MnCo₂CuN [No. 10], Ni replacing Cu (Ni_{Cu}), 1/6 substitution | r2SCAN meta-GGA | a 3.723 Å | cell parameter along the b axis 3.721 Å | unit-cell parameter c 3.890 Å | average distance from the impurity site to the 12 nearest atoms 2.654 Å | ΔV_atom/V_atom -0.332 %